Relaxed structures from a DFT study of interstitial Na at the Te core of the Frank partial of interstitial type in CdTe (F-43m)

They can include metastable forms and reference structures, such as a clean host or a free molecule. Learned potentials proposed many of the starting structures, and made any amorphous part.

The defect in the dipole's cell (Cd312NaTe312, charge +1), relaxed in r2SCAN:
625
Lattice="24.1519 -24.6526 0.0031 23.9229 24.6526 -0.1369 0 0 18.5481" pbc="T T T"
Cd 41.631 2.28 -0.063
Te 33.553 3.312 -0.061
Cd 35.854 5.066 -0.061
Te 28.05 7.076 -0.078
Cd 22.6 8.002 -0.062
Cd 30.727 8.095 -0.103
Te 22.668 10.85 -0.085
Te 30.763 10.972 -0.115
Cd 25.364 11.775 -0.099
Cd 17.405 12.171 -0.065
Te 17.373 14.997 -0.09
Cd 27.901 -18.443 -0.01
Te 27.916 -15.627 -0.017
Cd 30.608 -14.79 -0.015
Cd 22.629 -14.664 -0.016
Te 14.67 -12.488 0.005
Te 30.63 -11.975 -0.023
Te 22.631 -11.831 -0.021
Cd 33.398 -11.371 -0.037
Cd 17.23 -11.203 -0.011
Cd 25.303 -10.865 -0.022
Te 9.499 -9.488 0.002
Te 33.357 -8.52 -0.031
Te 17.316 -8.348 -0.008
Te 25.341 -8.025 -0.027
Cd 36.133 -7.964 -0.012
Cd 19.922 -7.168 -0.021
Cd 28.047 -7.132 -0.026
Te 12.234 -5.315 -0.02
Te 36.08 -5.088 0.03
Te 19.953 -4.305 -0.026
Te 28.108 -4.281 -0.024
Cd 30.849 -3.448 -0.02
Cd 22.636 -3.323 -0.026
Te 6.672 -2.336 -0.009
Te 30.866 -0.56 0.014
Te 22.622 -0.464 -0.027
Cd 17.058 0.26 -0.016
Cd 33.59 0.345 -0.005
Cd 25.349 0.442 -0.019
Te 17.071 3.297 -0.026
Te 25.326 3.296 -0.042
Cd 19.804 4.249 -0.038
Cd 28.051 4.218 -0.045
Te 9.001 5.095 -0.007
Te 19.867 7.127 -0.05
Te 11.847 8.532 0.002
Cd 14.687 8.748 -0.031
Te 14.627 11.61 -0.031
Cd 11.685 5.786 0.179
Cd 37.714 1.994 1.047
Cd 40.478 -1.376 2.033
Te 43.097 -2.35 2.132
Cd 13.414 -0.23 2.092
Te 7.77 1.444 2.06
Te 40.225 -5.819 2.194
Cd 42.974 -5.155 2.182
Cd 10.726 -4.64 2.225
Te 10.762 -1.741 2.157
Te 40.301 1.406 2.229
Cd 5.117 2.396 2.245
Cd 45.513 2.39 2.175
Te 37.39 4.518 2.235
Cd 39.94 5.787 2.159
Te 32.11 7.179 2.216
Cd 26.68 8.005 2.241
Cd 34.561 8.691 2.165
Te 26.726 10.855 2.219
Te 34.69 11.544 2.186
Cd 21.362 11.843 2.237
Cd 29.393 11.874 2.204
Te 21.394 14.68 2.212
Te 29.44 14.731 2.19
Cd 24.086 15.582 2.202
Cd 32.017 15.947 2.179
Cd 16.077 16.02 2.228
Te 24.09 18.415 2.183
Cd 26.74 19.397 2.19
Cd 24.109 23.23 2.17
Te 24.231 -23.252 2.349
Te 21.378 -19.446 2.31
Te 29.195 -19.441 2.296
Cd 24 -18.432 2.312
Te 15.996 -16.046 2.313
Te 31.912 -15.785 2.299
Te 23.959 -15.606 2.305
Cd 18.592 -14.88 2.301
Cd 26.618 -14.652 2.307
Te 34.683 -12.382 2.309
Te 18.637 -12.043 2.296
Te 26.633 -11.823 2.299
Cd 13.278 -11.712 2.328
Cd 29.336 -10.961 2.298
Cd 21.26 -10.93 2.295
Te 37.421 -9.069 2.302
Te 13.412 -8.858 2.34
Te 21.307 -8.082 2.289
Te 29.367 -8.125 2.294
Cd 15.928 -7.468 2.298
Cd 32.116 -7.378 2.283
Cd 23.981 -7.095 2.291
Te 8.163 -5.867 2.309
Te 15.981 -4.6 2.282
Te 32.146 -4.511 2.3
Te 24.03 -4.245 2.285
Cd 18.575 -3.396 2.301
Cd 26.741 -3.335 2.294
Te 2.824 -2.418 2.337
Cd 7.928 -1.341 2.283
Te 18.519 -0.512 2.309
Te 26.761 -0.48 2.294
Cd 29.488 0.42 2.327
Cd 21.229 0.462 2.292
Te 21.19 3.324 2.289
Te 29.452 3.287 2.274
Cd 23.932 4.215 2.279
Cd 32.148 4.273 2.252
Cd 15.986 4.536 2.291
Cd 7.708 6.068 2.302
Te 23.972 7.067 2.253
Te 15.802 7.449 2.29
Cd 18.582 8.192 2.269
Te 18.627 11.045 2.255
Cd 13.336 12.724 2.287
Cd 34.927 -3.826 2.364
Te 34.908 -0.886 2.352
Te 11.603 2.06 2.444
Te 13.007 4.477 2.382
Cd 10.517 9.449 2.355
Cd 37.068 0.028 4.031
Cd 9.095 2.374 4.309
Te 39.038 -2.056 4.362
Cd 38.906 -4.842 4.515
Cd 44.368 -1.421 4.459
Te 44.257 1.387 4.475
Te 41.371 5.088 4.485
Te 35.961 7.92 4.481
Cd 30.731 8.102 4.535
Cd 38.481 9.297 4.497
Te 30.766 10.979 4.523
Cd 25.374 11.786 4.538
Cd 33.294 12.331 4.503
Te 25.416 14.63 4.519
Te 17.366 14.986 4.546
Cd 28.078 15.622 4.51
Cd 20.11 15.694 4.529
Te 20.112 18.511 4.499
Te 28.089 18.464 4.5
Cd 22.792 19.401 4.498
Te 22.843 22.229 4.477
Cd 25.538 -22.253 4.645
Te 25.3 -19.43 4.62
Cd 20.059 -18.512 4.627
Cd 27.934 -18.462 4.623
Te 19.989 -15.698 4.621
Te 27.923 -15.644 4.622
Cd 30.613 -14.805 4.623
Cd 22.624 -14.658 4.62
Te 14.684 -12.507 4.63
Te 30.628 -11.985 4.616
Te 22.627 -11.826 4.617
Cd 33.38 -11.325 4.618
Cd 17.241 -11.216 4.612
Cd 25.299 -10.86 4.615
Te 9.495 -9.467 4.64
Te 33.353 -8.487 4.613
Te 17.332 -8.363 4.591
Cd 12.003 -8.075 4.645
Te 25.34 -8.021 4.612
Cd 36.136 -7.959 4.627
Cd 19.936 -7.181 4.61
Cd 28.048 -7.128 4.613
Cd 6.77 -5.092 4.636
Te 19.979 -4.319 4.6
Te 28.106 -4.278 4.615
Cd 14.652 -3.694 4.603
Cd 30.849 -3.448 4.62
Cd 22.658 -3.324 4.604
Cd 4.1 -1.399 4.632
Te 22.654 -0.467 4.59
Cd 33.591 0.343 4.631
Cd 17.091 0.398 4.61
Cd 25.374 0.447 4.612
Cd 41.606 2.287 4.566
Te 25.339 3.3 4.595
Te 33.55 3.311 4.577
Cd 28.061 4.224 4.591
Cd 19.794 4.255 4.613
Te 9.05 5.137 4.6
Cd 35.852 5.058 4.575
Te 19.876 7.131 4.584
Te 28.055 7.081 4.56
Cd 22.608 8.006 4.57
Te 11.85 8.365 4.639
Cd 14.664 8.736 4.626
Te 22.679 10.856 4.553
Te 14.608 11.595 4.602
Cd 17.388 12.158 4.573
Te 12.112 -5.167 4.665
Te 36.082 -5.082 4.667
Te 6.796 -2.261 4.67
Te 14.417 -0.809 4.655
Te 30.866 -0.56 4.652
Te 4.047 1.423 4.654
Te 17.039 3.354 4.655
Cd 11.377 -1.846 4.792
Cd 11.837 5.563 4.817
Cd 37.711 1.993 5.711
Cd 40.476 -1.376 6.677
Te 40.224 -5.823 6.832
Cd 42.973 -5.159 6.822
Te 43.094 -2.353 6.777
Cd 45.508 2.391 6.777
Cd 39.944 5.791 6.801
Cd 34.561 8.688 6.801
Te 34.687 11.541 6.819
Cd 29.394 11.877 6.842
Te 21.401 14.689 6.848
Te 29.439 14.734 6.833
Cd 24.093 15.589 6.838
Cd 32.019 15.939 6.83
Te 24.096 18.421 6.815
Cd 26.748 19.4 6.813
Cd 24.116 23.215 6.786
Te 24.222 -23.266 6.915
Te 21.382 -19.445 6.939
Cd 24.006 -18.434 6.929
Te 31.93 -15.804 6.926
Te 23.957 -15.608 6.935
Cd 18.591 -14.875 6.939
Cd 26.614 -14.65 6.932
Te 34.684 -12.383 6.928
Te 18.632 -12.038 6.935
Te 26.631 -11.822 6.933
Cd 13.278 -11.726 6.937
Cd 29.334 -10.961 6.931
Cd 21.257 -10.929 6.937
Te 37.42 -9.073 6.939
Te 13.417 -8.874 6.939
Te 21.303 -8.08 6.933
Te 29.365 -8.125 6.932
Cd 15.953 -7.53 6.909
Cd 32.113 -7.378 6.94
Cd 23.979 -7.092 6.931
Te 16.037 -4.667 6.868
Te 32.143 -4.511 6.943
Te 24.027 -4.241 6.929
Cd 18.602 -3.388 6.912
Cd 26.739 -3.333 6.935
Te 2.836 -2.417 6.937
Te 18.572 -0.506 6.886
Te 26.758 -0.478 6.939
Cd 21.269 0.463 6.9
Te 40.307 1.406 6.873
Te 8.205 1.524 6.894
Cd 5.47 2.369 6.917
Te 21.209 3.325 6.917
Te 29.45 3.287 6.914
Te 12.904 4.02 6.907
Cd 23.945 4.223 6.913
Cd 32.147 4.272 6.892
Te 37.39 4.527 6.874
Cd 15.694 4.583 6.934
Te 5.064 5.174 6.929
Cd 7.712 6.041 6.924
Te 23.973 7.073 6.892
Te 32.11 7.178 6.854
Te 15.848 7.485 6.922
Cd 26.681 8.008 6.878
Cd 18.607 8.207 6.905
Cd 10.536 9.452 6.926
Te 26.727 10.858 6.859
Te 18.64 11.061 6.888
Cd 21.371 11.854 6.871
Cd 13.338 12.719 6.927
Cd 16.076 16.016 6.865
Te 15.995 -16.042 6.954
Te 8.163 -5.873 6.965
Cd 34.925 -3.831 7.004
Cd 8.079 -1.304 6.982
Te 34.899 -0.892 6.992
Cd 29.486 0.42 6.967
Cd 10.696 -4.607 7.092
Na 12.835 0.797 7.078
Te 10.822 -1.747 7.425
Cd 37.062 0.025 8.659
Te 14.699 -0.942 8.86
Te 39.028 -2.061 8.999
Cd 11.819 5.613 8.954
Cd 44.384 -1.421 9.093
Te 3.99 1.424 9.148
Te 44.284 1.388 9.099
Te 41.381 5.083 9.119
Te 35.961 7.925 9.119
Cd 38.476 9.315 9.133
Cd 33.292 12.315 9.144
Te 20.12 18.514 9.136
Te 28.065 18.457 9.138
Cd 22.8 19.407 9.134
Te 22.862 22.235 9.11
Cd 25.49 -22.244 9.201
Te 25.287 -19.422 9.246
Cd 27.922 -18.456 9.234
Te 27.925 -15.639 9.243
Cd 30.616 -14.801 9.23
Te 30.63 -11.984 9.247
Te 17.325 -8.363 9.239
Te 25.338 -8.023 9.249
Cd 19.925 -7.169 9.248
Cd 38.901 -4.848 9.152
Te 19.962 -4.305 9.242
Cd 14.68 -3.792 9.186
Cd 22.645 -3.319 9.246
Te 6.728 -2.279 9.248
Te 22.631 -0.46 9.242
Cd 17.187 0.359 9.242
Cd 41.631 2.282 9.201
Te 17.056 3.335 9.189
Te 25.331 3.299 9.237
Te 33.551 3.311 9.214
Cd 28.054 4.221 9.231
Cd 19.794 4.26 9.223
Cd 35.852 5.063 9.214
Te 19.879 7.134 9.226
Te 28.052 7.078 9.197
Cd 22.608 8.008 9.213
Cd 30.728 8.096 9.173
Te 11.858 8.395 9.215
Cd 14.677 8.735 9.225
Te 22.675 10.857 9.192
Te 30.763 10.973 9.16
Te 14.615 11.597 9.242
Cd 25.371 11.784 9.178
Cd 17.393 12.161 9.205
Te 25.409 14.627 9.159
Te 17.369 14.989 9.184
Cd 28.07 15.617 9.154
Cd 20.114 15.696 9.166
Cd 20.068 -18.511 9.26
Te 19.99 -15.696 9.258
Cd 22.627 -14.664 9.254
Te 14.667 -12.489 9.266
Te 22.628 -11.83 9.253
Cd 33.394 -11.367 9.266
Cd 17.233 -11.217 9.254
Cd 25.299 -10.863 9.251
Te 9.497 -9.491 9.282
Te 33.354 -8.518 9.254
Cd 12.039 -8.178 9.294
Cd 36.13 -7.967 9.263
Cd 28.045 -7.131 9.252
Te 12.224 -5.336 9.318
Cd 6.742 -5.105 9.279
Te 36.076 -5.09 9.306
Te 28.106 -4.28 9.254
Cd 30.847 -3.445 9.26
Cd 4.053 -1.394 9.266
Te 30.866 -0.558 9.291
Cd 33.592 0.343 9.272
Cd 25.356 0.444 9.253
Te 9.042 5.172 9.258
Cd 9.209 2.407 9.439
Cd 37.716 1.992 10.332
Te 11.864 1.949 10.872
Cd 40.475 -1.377 11.308
Cd 13.591 -0.542 11.315
Te 43.093 -2.354 11.404
Cd 45.533 2.39 11.405
Te 12.986 4.464 11.368
Cd 39.944 5.788 11.427
Cd 34.561 8.682 11.442
Cd 24.115 23.232 11.43
Te 24.253 -23.249 11.533
Te 40.22 -5.829 11.469
Cd 42.968 -5.16 11.455
Te 16.015 -4.662 11.529
Te 10.822 -1.723 11.53
Te 40.31 1.406 11.498
Cd 5.046 2.413 11.545
Cd 32.148 4.27 11.529
Cd 15.942 4.526 11.516
Te 37.392 4.52 11.508
Te 23.972 7.068 11.531
Te 32.109 7.175 11.492
Cd 26.68 8.007 11.516
Cd 18.58 8.191 11.54
Te 26.728 10.857 11.495
Te 18.622 11.044 11.527
Te 34.688 11.532 11.462
Cd 21.357 11.843 11.51
Cd 29.395 11.88 11.479
Te 21.392 14.68 11.487
Te 29.45 14.737 11.468
Cd 24.084 15.585 11.477
Cd 16.068 16.008 11.501
Cd 32.026 15.965 11.462
Te 24.093 18.419 11.455
Cd 26.743 19.404 11.456
Te 21.382 -19.446 11.577
Te 29.177 -19.428 11.565
Cd 24.006 -18.434 11.569
Te 15.995 -16.045 11.582
Te 31.915 -15.76 11.563
Te 23.96 -15.608 11.571
Cd 18.59 -14.874 11.576
Cd 26.621 -14.655 11.563
Te 34.69 -12.461 11.569
Te 18.629 -12.036 11.574
Te 26.631 -11.826 11.568
Cd 13.283 -11.743 11.605
Cd 29.335 -10.969 11.569
Cd 21.255 -10.929 11.569
Te 37.412 -9.086 11.576
Te 13.425 -8.897 11.626
Te 21.299 -8.08 11.565
Te 29.366 -8.131 11.569
Cd 15.944 -7.524 11.56
Cd 32.114 -7.38 11.568
Cd 23.975 -7.094 11.567
Te 8.189 -5.849 11.584
Cd 10.753 -4.58 11.601
Te 32.144 -4.513 11.579
Te 24.023 -4.243 11.564
Cd 34.926 -3.829 11.641
Cd 18.581 -3.397 11.567
Cd 26.736 -3.335 11.571
Te 2.833 -2.409 11.587
Cd 7.995 -1.36 11.573
Te 34.909 -0.888 11.632
Te 18.546 -0.509 11.585
Te 26.756 -0.48 11.573
Cd 29.483 0.419 11.603
Cd 21.249 0.465 11.567
Te 7.685 1.425 11.553
Te 21.181 3.327 11.555
Te 29.45 3.285 11.551
Cd 23.924 4.217 11.552
Cd 7.684 6.104 11.56
Te 15.807 7.444 11.554
Cd 10.554 9.347 11.582
Cd 13.327 12.708 11.56
Cd 37.064 0.028 13.317
Te 39.037 -2.058 13.637
Cd 44.37 -1.417 13.725
Te 44.279 1.392 13.718
Te 22.846 22.234 13.737
Cd 38.906 -4.845 13.789
Cd 41.629 2.292 13.823
Te 41.373 5.091 13.755
Te 28.052 7.079 13.835
Te 35.963 7.912 13.757
Cd 22.599 8 13.846
Cd 30.728 8.099 13.81
Cd 38.485 9.283 13.773
Te 22.672 10.85 13.826
Te 30.765 10.976 13.797
Cd 25.368 11.781 13.813
Cd 17.361 12.135 13.842
Cd 33.292 12.329 13.777
Te 25.41 14.624 13.794
Te 17.352 14.966 13.82
Cd 28.071 15.615 13.784
Cd 20.096 15.686 13.801
Te 20.107 18.505 13.771
Te 28.077 18.455 13.769
Cd 22.786 19.404 13.766
Cd 25.415 -22.249 13.892
Te 25.278 -19.422 13.894
Cd 20.061 -18.508 13.893
Cd 27.911 -18.448 13.895
Te 19.99 -15.693 13.894
Te 27.916 -15.632 13.889
Cd 30.609 -14.805 13.892
Cd 22.627 -14.659 13.888
Te 14.691 -12.523 13.91
Te 30.632 -11.985 13.887
Te 22.624 -11.826 13.89
Cd 33.397 -11.364 13.871
Cd 17.238 -11.208 13.897
Cd 25.298 -10.864 13.886
Te 9.504 -9.476 13.912
Te 33.356 -8.518 13.88
Te 17.321 -8.355 13.89
Cd 12.013 -8.078 13.929
Te 25.335 -8.024 13.886
Cd 36.132 -7.967 13.9
Cd 19.927 -7.179 13.887
Cd 28.043 -7.132 13.885
Cd 6.767 -5.123 13.914
Te 36.081 -5.091 13.941
Te 19.966 -4.317 13.88
Te 28.102 -4.281 13.89
Cd 14.66 -3.815 13.862
Cd 30.844 -3.45 13.896
Cd 22.646 -3.324 13.883
Te 6.774 -2.297 13.916
Cd 4.098 -1.406 13.902
Te 14.525 -0.966 13.888
Te 30.86 -0.562 13.927
Te 22.643 -0.465 13.88
Cd 33.585 0.339 13.906
Cd 17.095 0.362 13.898
Cd 25.365 0.444 13.891
Te 3.9 1.411 13.897
Cd 8.821 2.275 13.948
Te 17.009 3.337 13.895
Te 25.33 3.298 13.868
Te 33.551 3.307 13.852
Cd 19.775 4.246 13.876
Cd 28.053 4.221 13.866
Cd 35.857 5.049 13.852
Te 8.893 5.095 13.885
Cd 11.68 5.336 13.856
Te 19.865 7.124 13.859
Te 11.823 8.207 13.877
Cd 14.616 8.697 13.868
Te 14.583 11.556 13.877
Te 12.127 -5.23 13.966
Te 11.621 1.841 14.02
Cd 11.454 -1.02 14.158
Cd 37.733 1.985 14.999
Cd 40.484 -1.375 15.946
Te 43.103 -2.35 16.048
Te 40.226 -5.826 16.105
Cd 42.974 -5.157 16.094
Te 40.339 1.41 16.137
Cd 45.467 2.391 16.054
Cd 39.95 5.788 16.077
Te 32.109 7.175 16.127
Cd 34.56 8.684 16.074
Cd 10.538 9.386 16.145
Te 26.724 10.853 16.131
Te 34.686 11.535 16.093
Cd 21.365 11.849 16.143
Cd 29.391 11.876 16.115
Te 21.392 14.684 16.119
Te 29.442 14.731 16.104
Cd 24.083 15.587 16.108
Cd 32.023 15.947 16.094
Cd 16.072 16.012 16.137
Te 24.083 18.419 16.086
Cd 26.737 19.392 16.082
Cd 24.103 23.22 16.056
Te 24.177 -23.263 16.202
Te 21.368 -19.444 16.213
Te 29.183 -19.42 16.223
Cd 23.99 -18.428 16.207
Te 15.999 -16.044 16.234
Te 31.914 -15.774 16.217
Te 23.955 -15.603 16.208
Cd 18.593 -14.871 16.215
Cd 26.614 -14.65 16.208
Te 34.688 -12.431 16.186
Te 18.629 -12.033 16.219
Te 26.632 -11.822 16.205
Cd 13.283 -11.746 16.216
Cd 29.336 -10.964 16.202
Cd 21.256 -10.928 16.212
Te 37.417 -9.083 16.212
Te 13.432 -8.902 16.217
Te 21.298 -8.079 16.21
Te 29.366 -8.128 16.203
Cd 15.942 -7.503 16.215
Cd 32.116 -7.388 16.201
Cd 23.974 -7.094 16.205
Te 8.183 -5.872 16.235
Te 16.003 -4.647 16.212
Te 32.143 -4.52 16.212
Te 24.02 -4.243 16.205
Cd 18.573 -3.402 16.19
Cd 26.733 -3.336 16.209
Te 2.817 -2.425 16.199
Te 18.543 -0.517 16.197
Te 26.753 -0.481 16.215
Cd 29.481 0.419 16.241
Cd 21.24 0.454 16.191
Cd 5.087 2.423 16.24
Te 21.19 3.319 16.186
Te 29.448 3.285 16.186
Cd 23.93 4.216 16.184
Cd 32.145 4.269 16.165
Te 37.397 4.523 16.151
Cd 7.703 6.085 16.228
Te 23.966 7.067 16.166
Te 15.824 7.482 16.194
Cd 26.675 8.004 16.152
Cd 18.6 8.208 16.178
Te 18.629 11.056 16.161
Cd 13.332 12.71 16.2
Cd 10.692 -4.489 16.303
Cd 34.923 -3.837 16.275
Cd 8.039 -1.379 16.256
Te 34.895 -0.898 16.264
Te 7.699 1.421 16.32
Cd 15.91 4.57 16.25
Te 12.966 4.594 16.415
Te 10.768 -1.693 16.709
Te 12.016 2.003 16.866
Cd 37.061 0.022 17.927
Te 14.498 -0.83 18.196
Te 39.035 -2.056 18.269
Cd 38.905 -4.844 18.422
Cd 44.388 -1.418 18.369
Te 44.286 1.392 18.398
Cd 9.448 2.321 18.391
Te 41.379 5.081 18.4
Te 35.963 7.927 18.393
Cd 38.478 9.316 18.412
Cd 33.292 12.319 18.414
Te 25.398 14.617 18.429
Cd 28.059 15.6 18.42
Cd 20.118 15.702 18.44
Te 28.039 18.437 18.411
Te 20.121 18.519 18.41
Cd 22.802 19.411 18.411
Te 22.867 22.24 18.391
Cd 25.359 -22.235 18.535
Te 25.266 -19.411 18.531
Cd 20.064 -18.512 18.54
Te 19.993 -15.698 18.532
Cd 12.033 -8.151 18.536
Cd 6.721 -5.149 18.532
Cd 14.64 -3.637 18.512
Cd 4.02 -1.42 18.539
Te 3.827 1.394 18.524
